DFT results

We ran MACE-MPA-0 (machine-learned potential) on Mg2SnGeO6 [#146] (+0.8% [1-100] uniaxial strain) and found that its energy relative to the unstrained structure is 0.505 meV atom⁻¹ and its stress along the uniaxial loading direction (positive for tension) is 1.853 GPa.
When a nanosheet of antimony sulfide (in-plane strain: +1%, biaxial) is calculated with SCAN, the electron affinity χ is 5.3 eV.
We ran GGA-PBEsol on Sc2InGaN4 [Pmmm] and found that its volume per atom is 11 Å³/atom.
We ran r2SCAN meta-GGA on Sn3Si7 [#119] (-0.75% [001] uniaxial strain) and found that its volume per atom is 24 Å³/atom.
When Mg2CdZnO4 [R-3m] is calculated with r²SCAN0, the calculated minimum direct energy gap is 4.549 eV.
When MoWO6 [#99] (+3% [100] uniaxial strain) is calculated with PET-MAD-S 1.6 (machine-learned potential), the energy relative to the unstrained structure is 7.882 meV atom⁻¹ and the stress along the uniaxial loading direction (positive for tension) is 6.066 GPa.
We ran GFN1-xTB (tight binding) on WMo3S8 [#25] (ε_biax = +2% in the (010) plane) (remark: doubtful: it relaxed to a cell whose proportions differ from the given one's by over 8%) and found that its calculated minimum direct energy gap is 1.038 eV.
We ran revTPSS on TiCoMoAl [#216] (remark: doubtful: the cell isn't fully relaxed) and found that its total magnetic moment per atom is 0.7 μ_B/atom.
We ran GGA-PBEsol on Ga2Al2N3P [#6] (remark: doubtful: the gap is so narrow that the bands may be inverted) and found that its harmonic mean of the directional hole effective masses is 0.333 mₑ.
We ran EAM (force field) on CoPt [#221] (remark: doubtful: the cell is unstable against strain in DFT) and found that its shear modulus (VRH average) is 40.97 GPa, its Young's modulus (Voigt–Reuss–Hill average) is 116.1 GPa, its c11 is 245.7 GPa, its c12 is 226.7 GPa, its c44 is 95.88 GPa and its Poisson's ratio ν_H in the Hill approximation is 0.417. Measurements on CoPt (phase not stated) find a Young's modulus of 196.13 GPa (tempered after quenching, partly ordered).
When Rb2Se3 [Cmc21] (-2.25% uniaxial strain along [010], other dimensions held) is calculated with HSE06@PBE, the calculated minimum direct energy gap is 1.390 eV.
When MnFe2Pt4Ni5 [#25] (ε_biax = +1% in the (100) plane) is calculated with DFT-LDA, the mean density of states in a window of roughly ±0.4 eV centred on E_F is 1.013 states/eV per atom, the spin polarization ratio near the Fermi energy is -23.12 %, the maximum site-projected spin moment is 3.178 μ_B, the energy relative to the unstrained structure is 2.128 meV atom⁻¹ and the average of the two in-plane principal stresses (tension taken as positive) is 2.716 GPa.
We ran SevenNet-0 (machine-learned potential) on RbGaCuN2 [#115] and found that its E_f is 0.1 eV/atom.
We ran HSE06 hybrid DFT on orthorhombic perovskite BTO (ε_biax = +1% in the (001) plane) and found that its calculated band-gap energy is 3.9 eV. Experimentally, unstrained BaTiO3 (P4mm) has a band gap of 3.3 eV.
When anatase hafnia (under +2.4% shear between [110] and [001]) is calculated with HSE06@PBE, the calculated band-gap energy is 6.3 eV. Measurements on unstrained HfO2 (phase not stated) find a band gap of 5.8 eV.
When YZrPt4 [#216] (under 15 GPa) is calculated with GGA-PBEsol, the unit-cell parameter a is 7.357 Å, the mass per unit volume is 16.02 g/cm³, the average nearest-neighbor distance ⟨d_NN⟩ is 2.750 Å, the shortest Zr nearest-neighbour distance is 3.050 Å, the first-shell Zr bond distance (max.) is 3.186 Å and the relative volume variation is -6.122 %.